Computed values

formula	space group	case	experiment	theory	bulk modulus K [GPa]
TiNbMo2	P2/m	-	-	MACE-MPA-0 (machine-learned potential)	212
B1 potassium iodide	-	at 1 GPa	KI (Fm-3m) at ambient pressure: bulk modulus = 11.7 GPa	DFT-PBEsol	17
TiAgNiAl	P4mm	-	-	MACE-MPA-0 (machine-learned potential)	123
MoVC2	R3m	-	-	PET-MAD-S 1.6 (machine-learned potential)	212
VWCN	P3m1	-	-	DFT-PBEsol	369
HgAl2S4	I-4	-	-	DFT-PBEsol	41
LiGa3	Pm-3m	-	-	PET-OMAD-S (machine-learned potential)	65
In2AlPSb2	I-4m2	-	-	DFT-PBEsol	53
beta-brass (CuZn)	Pm-3m	-	bulk modulus = 116.2 GPa (298 K, adiabatic)	DFT-r2SCAN	134
TaTiGe2Si2	F222	-	-	DFT-r2SCAN	155
RuIrNiAl3	P4mm	-	-	PET-OMAD-S (machine-learned potential)	194
AlBP2	P3m1	-0.5% biaxial strain in the (11-20) plane	-	DFT-PBEsol	112
Na3Li	Fm-3m	-	-	DFT-PBE	10
CsCl-type TiRu	-	at 9 GPa	-	DFT-PBEsol	272
B2 MgAg	Pm-3m	-	bulk modulus = 65.5 GPa (beta', single crystal, 300 K, from single-crystal elastic constants)	DFT-PBE	64
HfWSi	P3m1	-	-	DFT-PBEsol	165
CaNi2Ge2	I4/mmm	-	-	DFT-PBEsol	99
GaAlP2	P3m1	-1% uniaxial strain along [0001]	-	DFT-PBEsol	88
Zn3CdO4	Pm-3m	-	-	DFT-PBEsol	173
O3-NaRhO2	R-3m	-	-	DFT-PBEsol	129
wulfenite (lead molybdate)	-	-	bulk modulus = 70.71 GPa (298 K, adiabatic, Hill average from single-crystal elastic constants, ultrasonic pulse)	PET-OMAD-S (machine-learned potential)	70
Sn3Se2Te	P-3m1	-	-	DFT (LDA)	57
alpha-cesium chloride	Pm-3m	-	bulk modulus = 18 GPa (CsCl structure, 298 K, adiabatic)	DFT-PBE	14
C15 YRh2	-	-	-	DFT-PBEsol	173